First-principles data

When Sr$_2$ZnSbP (Cmc2$_1$, no. 36) is calculated with r2SCAN+rVV10, the average Bader charge of Sr is 1.43 e, the average Bader charge of Zn is 0.18 e, the average Bader charge of Sb is -1.34 e and the average Bader charge of P is -1.70 e.